Compound	System	Method	Remark	Switching barrier [meV per 5-atom cell]
In₂S₃ analogue of monolayer α-In₂Se₃	uniform polarization reversal at fixed lattice	LDA	not checked against measurements	27.21
Ga₂Se₃ analogue of monolayer α-In₂Se₃	-4% equibiaxial strain, uniform 180° polarization switching, no cell relaxation	r2SCAN	not checked against measurements	89.49
an α-In2Se3-type monolayer of Ga2S3	at +1% biaxial strain, uniform polarization reversal at fixed lattice	PBEsol	not checked against measurements	108.28